{"compound": "K1 Mg1 O9 P3", "space_group": "R3", "method": "r2SCAN shifted to the HSE06 gap", "onset of direct absorption at 1 per μm [eV]": 8.39, "computed onset above band gap [eV]": 0.88, "onset of direct absorption at 10 per μm [eV]": 9.23, "direct absorption at 589 nm [per μm]": 0.00, "efficiency of an ideal solar cell 0.5 μm thick by direct absorption [%]": 0.0}
{"compound": "C6H8N2O2S", "space_group": "P-1", "method": "r2SCAN+rVV10 shifted to the HSE06 gap", "onset of direct absorption at 1 per μm [eV]": 4.26, "computed onset above band gap [eV]": 0.57, "onset of direct absorption at 10 per μm [eV]": 4.46, "direct absorption at 589 nm [per μm]": 0.00, "efficiency of an ideal solar cell 0.5 μm thick by direct absorption [%]": 0.2}
{"compound": "GaN (gallium nitride)", "space_group": "P4_2/mnm", "method": "r2SCAN shifted to the HSE06 gap", "onset of direct absorption at 1 per μm [eV]": 3.22, "computed onset above band gap [eV]": 0.03, "onset of direct absorption at 10 per μm [eV]": 4.18, "direct absorption at 589 nm [per μm]": 0.00, "efficiency of an ideal solar cell 0.5 μm thick by direct absorption [%]": 2.6}
{"compound": "Ca1 I1 Te1 Tl1", "space_group": "R3m", "method": "r2SCAN+rVV10 shifted to the HSE06 gap", "onset of direct absorption at 1 per μm [eV]": 3.36, "computed onset above band gap [eV]": 0.72, "onset of direct absorption at 10 per μm [eV]": 3.53, "direct absorption at 589 nm [per μm]": 0.00, "efficiency of an ideal solar cell 0.5 μm thick by direct absorption [%]": 2.3}
{"compound": "Br4 Hg1 Rb1 Tl1", "space_group": "P2_1/m", "method": "r2SCAN+rVV10 shifted to the HSE06 gap", "onset of direct absorption at 1 per μm [eV]": 3.65, "computed onset above band gap [eV]": 0.09, "onset of direct absorption at 10 per μm [eV]": 3.78, "direct absorption at 589 nm [per μm]": 0.00, "efficiency of an ideal solar cell 0.5 μm thick by direct absorption [%]": 0.7}
{"compound": "B1 Ba1 F10 Ta1", "space_group": "P2/c", "method": "r2SCAN shifted to the HSE06 gap", "onset of direct absorption at 1 per μm [eV]": 8.34, "computed onset above band gap [eV]": 0.09, "onset of direct absorption at 10 per μm [eV]": 8.90, "direct absorption at 589 nm [per μm]": 0.00, "efficiency of an ideal solar cell 0.5 μm thick by direct absorption [%]": 0.0}
{"compound": "C3H16N6O2S3", "space_group": "C2/c", "method": "r2SCAN+rVV10 shifted to the HSE06 gap", "onset of direct absorption at 1 per μm [eV]": 4.91, "computed onset above band gap [eV]": 0.06, "onset of direct absorption at 10 per μm [eV]": 4.95, "direct absorption at 589 nm [per μm]": 0.00, "efficiency of an ideal solar cell 0.5 μm thick by direct absorption [%]": 0.0}
{"compound": "Cl8 Ge3 K2", "space_group": "C2/m", "method": "r2SCAN+rVV10 shifted to the HSE06 gap", "onset of direct absorption at 1 per μm [eV]": 4.28, "computed onset above band gap [eV]": 0.37, "onset of direct absorption at 10 per μm [eV]": 4.44, "direct absorption at 589 nm [per μm]": 0.00, "efficiency of an ideal solar cell 0.5 μm thick by direct absorption [%]": 0.0}
{"compound": "Cl8 Pb3 Rb2", "space_group": "C2/m", "method": "r2SCAN shifted to the HSE06 gap+SOC", "onset of direct absorption at 1 per μm [eV]": 4.14, "computed onset above band gap [eV]": 0.26, "onset of direct absorption at 10 per μm [eV]": 4.36, "direct absorption at 589 nm [per μm]": 0.00, "efficiency of an ideal solar cell 0.5 μm thick by direct absorption [%]": 0.0}
{"compound": "Hg1 O7 S2", "space_group": "P2_1/c", "method": "r2SCAN shifted to the HSE06 gap", "onset of direct absorption at 1 per μm [eV]": 5.06, "computed onset above band gap [eV]": 0.44, "onset of direct absorption at 10 per μm [eV]": 5.49, "direct absorption at 589 nm [per μm]": 0.00, "efficiency of an ideal solar cell 0.5 μm thick by direct absorption [%]": 0.0}
{"compound": "C42H30N2O2", "space_group": "P-1", "method": "r2SCAN+rVV10 shifted to the HSE06 gap", "onset of direct absorption at 1 per μm [eV]": 2.78, "computed onset above band gap [eV]": 0.13, "onset of direct absorption at 10 per μm [eV]": 2.78, "direct absorption at 589 nm [per μm]": 0.00, "efficiency of an ideal solar cell 0.5 μm thick by direct absorption [%]": 7.0}
{"compound": "F21 H3 Rb2 Ti4", "space_group": "P-1", "method": "r2SCAN shifted to the HSE06 gap", "onset of direct absorption at 1 per μm [eV]": 7.10, "computed onset above band gap [eV]": 0.19, "onset of direct absorption at 10 per μm [eV]": 7.41, "direct absorption at 589 nm [per μm]": 0.00, "efficiency of an ideal solar cell 0.5 μm thick by direct absorption [%]": 0.0}
{"compound": "Be2 H2 K1 P1", "space_group": "Cmcm", "method": "r2SCAN shifted to the HSE06 gap", "onset of direct absorption at 1 per μm [eV]": 4.15, "computed onset above band gap [eV]": 0.81, "onset of direct absorption at 10 per μm [eV]": 4.73, "direct absorption at 589 nm [per μm]": 0.00, "efficiency of an ideal solar cell 0.5 μm thick by direct absorption [%]": 0.0}
{"compound": "KAgHoCl5", "space_group": "C2/c", "method": "r2SCAN+rVV10 shifted to the HSE06 gap", "remark": "4f levels left out", "onset of direct absorption at 1 per μm [eV]": 5.25, "computed onset above band gap [eV]": 0.22, "onset of direct absorption at 10 per μm [eV]": 5.56, "direct absorption at 589 nm [per μm]": 0.00, "efficiency of an ideal solar cell 0.5 μm thick by direct absorption [%]": 0.0}
{"compound": "C4H6N4O", "space_group": "P2_1/c", "method": "r2SCAN+rVV10 shifted to the HSE06 gap", "onset of direct absorption at 1 per μm [eV]": 4.70, "computed onset above band gap [eV]": 0.08, "onset of direct absorption at 10 per μm [eV]": 4.91, "direct absorption at 589 nm [per μm]": 0.00, "efficiency of an ideal solar cell 0.5 μm thick by direct absorption [%]": 0.0}
{"compound": "Cs3LaSm2S6", "space_group": "C2/m", "method": "r2SCAN+rVV10 shifted to the HSE06 gap", "remark": "4f levels left out", "onset of direct absorption at 1 per μm [eV]": 3.46, "computed onset above band gap [eV]": 0.35, "onset of direct absorption at 10 per μm [eV]": 3.64, "direct absorption at 589 nm [per μm]": 0.00, "efficiency of an ideal solar cell 0.5 μm thick by direct absorption [%]": 1.3}
{"compound": "B2 Li2 S5", "space_group": "Cmcm", "method": "r2SCAN shifted to the HSE06 gap", "onset of direct absorption at 1 per μm [eV]": 3.62, "computed onset above band gap [eV]": 0.20, "onset of direct absorption at 10 per μm [eV]": 4.20, "direct absorption at 589 nm [per μm]": 0.00, "efficiency of an ideal solar cell 0.5 μm thick by direct absorption [%]": 0.8}
{"compound": "Ba2 H6 O6 Pd1", "space_group": "P2_1/c", "method": "r2SCAN shifted to the HSE06 gap", "onset of direct absorption at 1 per μm [eV]": 4.33, "computed onset above band gap [eV]": 0.09, "onset of direct absorption at 10 per μm [eV]": 5.94, "direct absorption at 589 nm [per μm]": 0.00, "efficiency of an ideal solar cell 0.5 μm thick by direct absorption [%]": 0.0}
{"compound": "Cl6 Fr1 Ta1", "space_group": "C2/c", "method": "r2SCAN+rVV10 shifted to the HSE06 gap", "onset of direct absorption at 1 per μm [eV]": 4.16, "computed onset above band gap [eV]": 0.12, "onset of direct absorption at 10 per μm [eV]": 4.25, "direct absorption at 589 nm [per μm]": 0.00, "efficiency of an ideal solar cell 0.5 μm thick by direct absorption [%]": 0.0}
{"compound": "Cs1 S2 Sm1", "space_group": "R-3m", "method": "r2SCAN+rVV10 shifted to the HSE06 gap", "remark": "4f levels left out", "onset of direct absorption at 1 per μm [eV]": 3.49, "computed onset above band gap [eV]": 0.50, "onset of direct absorption at 10 per μm [eV]": 3.64, "direct absorption at 589 nm [per μm]": 0.00, "efficiency of an ideal solar cell 0.5 μm thick by direct absorption [%]": 1.1}
{"compound": "C14H11NO2S", "space_group": "P-1", "method": "r2SCAN+rVV10 shifted to the HSE06 gap", "onset of direct absorption at 1 per μm [eV]": 4.60, "computed onset above band gap [eV]": 0.01, "onset of direct absorption at 10 per μm [eV]": 4.71, "direct absorption at 589 nm [per μm]": 0.00, "efficiency of an ideal solar cell 0.5 μm thick by direct absorption [%]": 0.0}
{"compound": "Ho1 K3 O7 Si2", "space_group": "P6_3/mcm", "method": "r2SCAN shifted to the HSE06 gap", "remark": "4f levels left out", "onset of direct absorption at 1 per μm [eV]": 6.38, "computed onset above band gap [eV]": 1.03, "onset of direct absorption at 10 per μm [eV]": 7.25, "direct absorption at 589 nm [per μm]": 0.00, "efficiency of an ideal solar cell 0.5 μm thick by direct absorption [%]": 0.0}
{"compound": "O21 Si6 Sr7 Zr1", "space_group": "R-3", "method": "r2SCAN shifted to the HSE06 gap", "onset of direct absorption at 1 per μm [eV]": 6.66, "computed onset above band gap [eV]": 0.45, "onset of direct absorption at 10 per μm [eV]": 6.84, "direct absorption at 589 nm [per μm]": 0.00, "efficiency of an ideal solar cell 0.5 μm thick by direct absorption [%]": 0.0}
{"compound": "CsAgTc2O8", "space_group": "C2/m", "method": "r2SCAN shifted to the HSE06 gap", "onset of direct absorption at 1 per μm [eV]": 3.44, "computed onset above band gap [eV]": 0.09, "onset of direct absorption at 10 per μm [eV]": 3.71, "direct absorption at 589 nm [per μm]": 0.00, "efficiency of an ideal solar cell 0.5 μm thick by direct absorption [%]": 1.5}
{"compound": "RbTi2(PO4)3", "space_group": "R-3c", "method": "r2SCAN shifted to the HSE06 gap", "onset of direct absorption at 1 per μm [eV]": 4.56, "computed onset above band gap [eV]": 0.11, "onset of direct absorption at 10 per μm [eV]": 4.67, "direct absorption at 589 nm [per μm]": 0.00, "efficiency of an ideal solar cell 0.5 μm thick by direct absorption [%]": 0.0}
{"compound": "Br1 Co1 O2 Sr1", "space_group": "Cmcm", "method": "r2SCAN+U shifted to the HSE06 gap", "onset of direct absorption at 1 per μm [eV]": 3.53, "computed onset above band gap [eV]": 0.00, "onset of direct absorption at 10 per μm [eV]": 4.79, "direct absorption at 589 nm [per μm]": 0.00, "efficiency of an ideal solar cell 0.5 μm thick by direct absorption [%]": 1.1}
{"compound": "SrFe12O19 (strontium hexaferrite)", "space_group": "P6_3/mmc", "method": "r2SCAN+U shifted to the HSE06 gap", "onset of direct absorption at 1 per μm [eV]": 3.07, "computed onset above band gap [eV]": 0.42, "onset of direct absorption at 10 per μm [eV]": 3.31, "direct absorption at 589 nm [per μm]": 0.00, "efficiency of an ideal solar cell 0.5 μm thick by direct absorption [%]": 3.3}
{"compound": "C16H11NOS2", "space_group": "P-1", "method": "r2SCAN+rVV10 shifted to the HSE06 gap", "onset of direct absorption at 1 per μm [eV]": 3.37, "computed onset above band gap [eV]": 0.03, "onset of direct absorption at 10 per μm [eV]": 3.51, "direct absorption at 589 nm [per μm]": 0.00, "efficiency of an ideal solar cell 0.5 μm thick by direct absorption [%]": 1.9}
{"compound": "Ce2O3 (cerium(III) oxide)", "space_group": "P-3m1", "method": "r2SCAN+U shifted to the HSE06 gap", "onset of direct absorption at 1 per μm [eV]": 2.99, "computed onset above band gap [eV]": 0.04, "onset of direct absorption at 10 per μm [eV]": 3.05, "direct absorption at 589 nm [per μm]": 0.00, "efficiency of an ideal solar cell 0.5 μm thick by direct absorption [%]": 4.6}
{"compound": "B1 Bi1 O4 Sr1", "space_group": "C2/m", "method": "r2SCAN shifted to the HSE06 gap", "onset of direct absorption at 1 per μm [eV]": 4.46, "computed onset above band gap [eV]": 0.47, "onset of direct absorption at 10 per μm [eV]": 4.80, "direct absorption at 589 nm [per μm]": 0.00, "efficiency of an ideal solar cell 0.5 μm thick by direct absorption [%]": 0.0}
{"compound": "Cs2 Na2 Se4 Th1", "space_group": "C2/m", "method": "r2SCAN+rVV10 shifted to the HSE06 gap", "onset of direct absorption at 1 per μm [eV]": 3.24, "computed onset above band gap [eV]": 0.34, "onset of direct absorption at 10 per μm [eV]": 3.79, "direct absorption at 589 nm [per μm]": 0.00, "efficiency of an ideal solar cell 0.5 μm thick by direct absorption [%]": 2.9}
{"compound": "BiI2Br", "space_group": "C2/m", "method": "r2SCAN+rVV10 shifted to the HSE06 gap", "onset of direct absorption at 1 per μm [eV]": 3.22, "computed onset above band gap [eV]": 0.31, "onset of direct absorption at 10 per μm [eV]": 3.45, "direct absorption at 589 nm [per μm]": 0.00, "efficiency of an ideal solar cell 0.5 μm thick by direct absorption [%]": 2.6}